DFT results

* amorphous In-Ga-Zn oxide (In:Ga:Zn = 1:2:1), In atom (bonded to 6 O at 2.12 to 2.30 Å), defect-free, quenched sample 6: r²SCAN with semicore states (remark: such values missed their lab check, which had only other elements; a learned potential made the glass; the sign means little, as η is near 1) quadrupole coupling C_Q of ¹¹⁵In 212 MHz
* Ir (Fm-3m, cubic), Co impurity on the (111) surface, surface: vicinal (332) (unreconstructed), step: B (close-packed, triangular microfacet), terrace width: 12.5 Å, line density: 1 Co/8.1 Å of step, site: substitutional Co_Ir (top layer, mid-terrace): r²SCAN+rVV10 on rescaled PBEsol geometries magnetic moment of Co 2.0 μB
* wurtzite ZnO (P63mc), Cu on Zn's site next to In on Zn's site, charge +1, spin 1/2, about C1 symmetry, nucleus: O with 1 Cu at 1.91 Å and 3 Zn at 1.95 to 2.01 Å, 1.91 Å from the atom with the most spin: HSE06 (remark: the sign means little, as η is near 1) quadrupole coupling eQVzz/h of ¹⁷O -0.78 MHz, field-gradient asymmetry η 0.91
* diamond-cubic Ge (Fd-3m), S on Ge's site next to interstitial O, at the measured lattice, charge +1, spin 1/2, about C1 symmetry, nucleus: O with 2 Ge at 1.76 to 1.80 Å, part of the defect, 3.68 Å from the atom with the most spin: r²SCAN on HSE06 geometries quadrupole coupling eQVzz/h of ¹⁷O -6.68 MHz, net spin on the atom (in its Voronoi cell) 0.005 electrons
* β-Si₃N₄, Hf_{Si}-V_{N} complex, 3-coordinate N site, mean N–Si bond length 1.73 Å, spin-only moments 0 μB (charge +1) and 1 μB (charge 0): HISS + one-dimensional multiphonon theory with HSE06 coupling (remark: other routes probably dominate; such values missed their lab check badly, and real capture can be far faster) direct multiphonon capture cross-section at 300 K (hole capture at charge 0) 4.5e-23 cm²
* amorphous SiO₂ surface bearing 4.1 OH per square nanometre, etch step (*O)Si(OH)3 + H2O(g) → *OH + Si(OH)4(g) (H2O breaking the last Si-O back bond, with a neighbouring group of the surface as the proton's relay; once the site has reacted with 1 H2O), initial d(Si–O) = 1.61, 1.62, 1.63, 1.64 Å at one Si site, 1.45 nm² supercell: HSE06-D3(BJ)//r²SCAN+rVV10 (remark: r2SCAN+rVV10 missed its lab check on barriers; a higher saddle may lie on the way; one patch of a glass that a learned potential made; one site of one small amorphous model; the surface is metastable, as it has a lower form) activation barrier (from the adsorbed state) 1.45 eV, overall barrier (largest rise from any state to a later one, desorption included) 1.59 eV
* fluorinated (-111) surface of monoclinic HfO₂ with 18.3 F atoms per nm², reaction Hf(Me2amd)2* + F* + H(Me2amd)(g) → Hf(Me2amd)3* + HF(g) (Me2amd = N,N'-dimethylacetamidinate) at a top Hf atom (originally bonded to 6 F; already out on the surface, 6.3 Å from its lattice site), for a reconstructed variant of the surface, lateral cell area 1.31 nm²: rev-vdW-DF2//r²SCAN+rVV10 (remark: not checked against measurements; includes a rearrangement of the surface; the surface has many rebuilt forms, and lower ones may exist; the surface is metastable, as it has a lower form) reaction energy of the ligand's uptake 0.60 eV
* a-In–Ga–Zn–O with cation ratio In:Ga:Zn = 5:1:3, Zn atom (bonded to 5 O; 2.53 Å from the defect) at interstitial H (charge -1; as H on metal; nearest metals In at 1.8 Å, In at 2.0 Å, Zn at 2.5 Å, Zn at 2.7 Å and In at 2.9 Å): r2SCAN (remark: such values missed their lab check; a learned potential made the glass; usually not the lowest form at this charge) quadrupole coupling C_Q of ⁶⁷Zn -12.9 MHz, field-gradient asymmetry η 0.53